Calculated properties

[r2SCAN meta-GGA] HgCdO2 (space group C2/m): formation energy = -0.85 eV per atom
[HSE06 hybrid DFT] Sr16ZrSn15O48 (space group I4/m): formation energy = -2.34 eV per atom